Simulation summary

| Crystal | Space group | Functional | Result |
|---|---|---|---|
| C7H8Br2 | P-1, #2 | HSE06 | theoretical least direct gap 2.82 eV; theoretical band gap with spin-orbit coupling 2.69 eV |
| Ca4Au5Sn3 | Cm, #8 | r2SCAN | states at the Fermi level 0.36 per eV per atom |
| CaMg2Au4Zn | R-3m | r2SCAN | absorption of a small sphere in water (400 to 700 nm) 15 μm²/μm³; absorption of a small sphere in water (700 to 1350 nm) 3.0 μm²/μm³ |
| CuGaCr4Se8 | F-43m, #216 | r2SCAN | bulk modulus 79 GPa |